First-principles data

RhU2C2 (I4/mmm), Si_C defect, 1-in-10 replacement / MACE-MPA-0 (machine-learned potential) / substitution energy: 1.75 eV
CuInSSe (I212121), Pb substituting for Cu, 1 in 8 / DFT-r2SCAN / substitution energy: 1.55 eV
Hf4ZrC4 (I4/m), Si substituting for C, 1 in 16 / DFT-PBEsol / substitution energy: 2.71 eV
Al2Ga5InN8 (P-4m2), P_N defect (next to 1 Al and 3 Ga), 1-in-16 replacement / optB86b-vdW (remark: doubtful: it includes the strain energy of another functional's geometry) / substitution energy: 2.13 eV
SnTi4SiN2 (P-6m2), O_N defect, 1-in-8 replacement / MACE-MPA-0 (machine-learned potential) / substitution energy: -1.33 eV
skutterudite IrAs3, Pb_As defect, 1-in-24 replacement / DFT-PBEsol / substitution energy: 1.82 eV
chalcopyrite SnZnP2, Hf_Zn defect, 1-in-8 replacement / DFT-r2SCAN / substitution energy: 0.98 eV
BiCuBa (P63/mmc), Sn_Bi defect, 1-in-8 replacement / DFT-PBEsol / substitution energy: 0.45 eV
In2ZnSiO6 (R-3), Sn_Si defect, 1-in-4 replacement / DFT-PBEsol / substitution energy: 3.73 eV
Ga2AuLa (R-3m), Ge_Ga defect, 1-in-16 replacement / DFT-HSE06 / substitution energy: 0.00 eV
CaRbH2F (P4/mmm), Ba_Rb defect, 1-in-6 replacement / DFT-r2SCAN / substitution energy: 0.22 eV
In2GaAlSb4 (P-4m2), Cd substituting for In (site 2 of 3), 1 in 8 / DFT-HSE06 (remark: doubtful: it includes the strain energy of another functional's geometry) / substitution energy: 0.76 eV
SnCd2O4 (Pbam), Al_Sn defect, 1-in-4 replacement / r²SCAN+rVV10 / substitution energy: -0.97 eV
HfZr4Zn3 (P4/mmm), Ti substituting for Zr (next to 4 Hf, 4 Zn and 4 Zr), 1 in 16 / DFT-HSE06 (remark: doubtful: it includes the strain energy of another functional's geometry) / substitution energy: 0.25 eV
BaIrCu (C2/m), La substituting for Ba, 1 in 12 / DFT-HSE06 / substitution energy: -0.78 eV
Ta2PtS6 (C2/m), Sb_S defect (site 2 of 3), 1-in-18 replacement / BEEF-vdW (remark: doubtful: it includes the strain energy of another functional's geometry) / substitution energy: 1.79 eV